First-principles data

DFT-PBE run on 2H-SnS2 (P-3m1), under -1.2% of biaxial strain in the (0001) plane finished: theoretical maximum bandgap in the neighbourhood of the Fermi energy = 1.454 eV, theoretical energy gap between occupied and unoccupied states = 1.454 eV [experiment: unstrained SnS2 (P-3m1): band gap 2.28 eV (single crystal, 300 K, indirect, XPS and IPES)]
DFT-HSE06 run on Hf3S4Se2, sheet finished: ionisation energy = 6.3 eV
PET-MAD-S 1.6+D3(BJ) (machine-learned potential) run on InGa3Al2N6 (P3m1, trigonal), neutral aluminum-on-gallium antisite (site 1 of 3), supercell size: 36 atoms, reference: pure elements finished: E_form = -1.9 eV
DFT-PBEsol run on GaAlInB5N8 (Pm, monoclinic) (remark: doubtful: the cell and its end members may not have kept one structure) finished: enthalpy of mixing ΔH_mix from the Pm end members GaAl2B5N8 and GaIn2B5N8 = 84.04 meV atom⁻¹